DFT results

tetragonal intermetallic V5W3Pd4 (space group #107), I4mm ordering, 50% unlike pairs by AM05 => density of electronic states g(E) within roughly 0.4 eV on either side of the Fermi level 0.825 states/eV per atom
CuAlSSe (space group Pc), P1 order with 50% unlike pairs by AM05 (remark: doubtful: it includes the strain energy of another functional's geometry) => relative energy vs. I212121 ordering -1.879 meV atom⁻¹